Formula & System & Theory & Remark & Result \\
\hline
a-SiO2 with a surface OH coverage of 4.1 per nm² & reaction MoF6 → MoF5* + F* at a full inhibitor layer of bis(dimethylamino)dimethylsilane (bound by SiMe2(NMe2)2 + H* → SiC4H12N* + C2H7N; 2.1 per nm²), in-plane cell area 1.45 nm² & HSE06-D3(BJ)//r2SCAN+rVV10 & not checked against measurements; one patch of a glass that a learned potential made; the slab has a lower form & transition-state energy (relative to the separated reactants) 1.38 eV \\
amorphous HfO2 with 6.7 OH per nm² & reaction O-[C5H13O2Si]* + HfCp(NMe2)3 → O-Hf(C5H5)(NMe2)2* + [C5H13O2Si]NMe2* (HfCp(NMe2)3 = (cyclopentadienyl)tris(dimethylamido)hafnium) at a full inhibitor layer of trimethoxy(propyl)silane (bound by Si(nPr)(OMe)3 + H* → SiC5H13O2* + CH4O; 2.5 per nm²), less one molecule per cell,, 1.19 nm² cell & optB88-vdW//r2SCAN+rVV10 & not checked against measurements; a higher saddle may lie on the way; an unconfirmed saddle; one patch of a glass that a learned potential made & transition-state energy (relative to the separated reactants) 0.74 eV; activation barrier (from the adsorbed state) 2.07 eV \\
a-Si3N4 with 4.3 NH2/nm² and 4.3 NH/nm² & reaction N-H* + HfCl4 → N-HfCl3* + HCl at a full inhibitor layer of benzoic acid (bound by PhCOOH + NH2* → C7H5O2* + NH3; 4.3 per nm²), less one molecule per cell,, in-plane cell area 1.16 nm² & HSE06-D3(BJ)//r2SCAN+rVV10 & not checked against measurements; its edge-sharing tetrahedra may be unusually reactive; one patch of a glass that a learned potential made; the slab has a lower form & transition-state energy (relative to the separated reactants) 0.94 eV; activation barrier (from the adsorbed state) 1.70 eV; shift of the transition-state energy by the inhibitor (inhibited less uninhibited surface, each at its best site) 2.44 eV; reaction energy (from the separated reactants to the adsorbed products) 0.79 eV; reaction energy (from the separated reactants to the separated products) 0.36 eV \\
W (110), bare & reaction [C2H3O2]* + Mo(cht)(CO)3 → [C2H3O2]Mo(cht)(CO)2* + CO (Mo(cht)(CO)3 = tricarbonyl(cycloheptatriene)molybdenum) at a full inhibitor layer of acetic acid (bound by AcOH → C2H3O2* + ½ H2; 7.4 per nm²), in-plane cell area 1.48 nm² & r2SCAN+rVV10 & not checked against measurements; an unconfirmed saddle & transition-state energy (relative to the separated reactants) 1.19 eV; activation barrier (from the adsorbed state) 1.86 eV \\
Ru (0001), bare & reaction [C6H17N2Si]* + Ti(NMe2)4 → NMe2* + [C6H17N2Si]Ti(NMe2)3* (Ti(NMe2)4 = tetrakis(dimethylamido)titanium) at a full inhibitor layer of bis(dimethylamino)dimethylsilane (bound by SiMe2(NMe2)2 → SiC6H17N2* + ½ H2; 1.9 per nm²), in-plane cell area 1.57 nm² & r2SCAN+rVV10 & not checked against measurements; from a constrained structure, not a true saddle & transition-state energy (relative to the separated reactants) 2.28 eV; activation barrier (from the adsorbed state) 2.98 eV \\